With GGA-PBEsol, we obtain for C substituting for N (next to 3 Si) in Zr3Si3N8 [R3] (1 in 16) a net spin magnetisation per cell of 0.999 Bohr magnetons and a largest atomic spin magnetic moment of 0.335 Bohr magnetons.
With GGA-PBE, we obtain for the point defect Ta_{Zr} (site 1 of 2) in tetragonal Zr2GeSiO8 [No. 82] (1 in 8) a net spin magnetisation per cell of 1 Bohr magnetons and a largest atomic spin magnetic moment of 0.629 Bohr magnetons.
Calculations on Ga substituting for Si in 3C-SiC [F-43m] (1 in 16) with WC (remark: doubtful) yield a net spin magnetisation per cell of 0.000 Bohr magnetons and a largest atomic spin magnetic moment of 0.000 Bohr magnetons.
With GGA-PBEsol, we obtain for the point defect N_{O} (next to 2 Ca and 2 Zn) in orthorhombic CaZn3O4 [No. 38] (6.25% N) a net spin magnetisation per cell of 1 Bohr magnetons and a largest atomic spin magnetic moment of 0.579 Bohr magnetons.
With PBEsol+D3(BJ), we obtain for the neutral point defect v_{In} (site 2 of 3) in rhombohedral In3GaAlN5 [No. 160] (30-atom cell) (remark: doubtful: the moment doesn't fit the electron count, so bands are partly filled on this k-mesh) a net spin magnetisation per cell of 2.859 Bohr magnetons and a largest atomic spin magnetic moment of 0.257 Bohr magnetons.
With HSE, we obtain for Y substituting for Hf in monoclinic HfO2 [P21/c] (25% Y) (remark: doubtful) a net spin magnetisation per cell of 1 Bohr magnetons and a largest atomic spin magnetic moment of 0.347 Bohr magnetons.
Calculations on a neutral Si vacancy in β-Si3N4 [P63/m] (28-atom cell) with PBE+D3(BJ) (remark: doubtful: the moment doesn't fit the electron count, so bands are partly filled on this k-mesh) yield a net spin magnetisation per cell of 3.796 Bohr magnetons and a largest atomic spin magnetic moment of 0.655 Bohr magnetons.
With BLYP, we obtain for the neutral point defect v_{Sc} (site 1 of 2) in monoclinic YSc4N5 [No. 12] (30-atom cell) (remark: doubtful: the moment doesn't fit the electron count, so bands are partly filled on this k-mesh) a net spin magnetisation per cell of 1.633 Bohr magnetons and a largest atomic spin magnetic moment of 0.286 Bohr magnetons.
Calculations on V substituting for Sn (site 3 of 3) in Sn3Ge2SiN8 [Pm] (1 in 9) with r²SCAN yield a net spin magnetisation per cell of 1 Bohr magnetons and a largest atomic spin magnetic moment of 0.748 Bohr magnetons.
With r²SCAN, we obtain for the point defect Pb_{Sc} in tetragonal YSc2InN4 [No. 139] (1 in 8) (remark: doubtful: the moment doesn't fit the electron count, so bands are partly filled on this k-mesh) a net spin magnetisation per cell of 0.863 Bohr magnetons and a largest atomic spin magnetic moment of 0.134 Bohr magnetons.
Calculations on the neutral point defect Al_{As} (next to 3 Al and 1 Ga) in rhombohedral GaAl3PAs3 [No. 160] (32-atom cell) with LDA yield a net spin magnetisation per cell of 0.004 Bohr magnetons and a largest atomic spin magnetic moment of 0.000 Bohr magnetons.
Calculations on Bi substituting for Sn in Nb4Co4Sn3Pb [P-43m] (1 in 6) with GGA-PBEsol (remark: doubtful) yield a net spin magnetisation per cell of 0.363 Bohr magnetons and a largest atomic spin magnetic moment of 0.039 Bohr magnetons.